With HSE12s, we obtain for Zr4CoGa [#124] a N(E) within ~0.4 eV of EF of 1.043 states/eV per atom. With PBEsol, we obtain for B substituting for C in Cr2GaC MAX phase [P63/mmc] (25% B) a N(E) within ~0.4 eV of EF of 0.879 states/eV per atom, an electron spin polarization in an energy window around EF of 1.33 %, a total magnetic moment per cell of 0.464 Bohr magnetons and a maximum site-projected spin moment of 0.218 Bohr magnetons. With MS-B86bl, we obtain for Nb substituting for Si in CsCl-type RuSi [Pm-3m] (1 in 16) a N(E) within ~0.4 eV of EF of 0.185 states/eV per atom. With r²SCAN+rVV10, we obtain for MgMnAu14 [#123] a N(E) within ~0.4 eV of EF of 0.302 states/eV per atom, an electron spin polarization in an energy window around EF of -8.02 % and a maximum site-projected spin moment of 4.480 Bohr magnetons. Calculations on SrY3In2 [#26] with BLYP yield a N(E) within ~0.4 eV of EF of 0.903 states/eV per atom. With r²SCAN+D3(BJ), we obtain for ZrV2SnSe8 [#10] a N(E) within ~0.4 eV of EF of 0.508 states/eV per atom, an electron spin polarization in an energy window around EF of 61.96 % and a maximum site-projected spin moment of 1.551 Bohr magnetons. With r2SCAN, we obtain for Pt substituting for Pd (site 2 of 4) in V2Pd9Ni [P4/mmm] (1 in 36) a N(E) within ~0.4 eV of EF of 0.983 states/eV per atom, an electron spin polarization in an energy window around EF of 21.00 %, a total magnetic moment per cell of 16.67 Bohr magnetons and a maximum site-projected spin moment of 1.549 Bohr magnetons. With PBEsol, we obtain for ScAuGa [#62] a N(E) within ~0.4 eV of EF of 0.553 states/eV per atom. With r2SCAN, we obtain for the neutral point defect V_Ga in TiIrRhGa [#119] (supercell of 32 atoms) a N(E) within ~0.4 eV of EF of 0.333 states/eV per atom. Calculations on the point defect Ga_Al (14-fold site) in IrCuAl2 [#67] (site fraction 1/24) with SOGGA11 yield a N(E) within ~0.4 eV of EF of 0.093 states/eV per atom. With r²SCAN+rVV10, we obtain for Mn2Fe3Ga3 [#47] a N(E) within ~0.4 eV of EF of 0.548 states/eV per atom, an electron spin polarization in an energy window around EF of -28.11 % and a maximum site-projected spin moment of 3.141 Bohr magnetons. With r2SCAN, we obtain for the point defect Li_Cu (6-fold site) in Ni3Cu3S8 [#166] (site fraction 1/6) a N(E) within ~0.4 eV of EF of 0.575 states/eV per atom.